Computed values

According to rev-vdW-DF2, atomic Br adsorbed on N-terminated ε-TaN(10-11) has a shortest bond from adsorbate Br to surface Ta of 2.62 Å.